Calculated properties

[AuI₂]⁻(aq), singlet state, linear geometry; B3LYP-D4/C-PCM with 12 explicit outer waters; mean distance from gold to the coordinated iodine atoms: 2.628 Å; H-bond count with outer waters (solute as donor): 0.00; number of H-bonds accepted by the solute from the outer waters: 6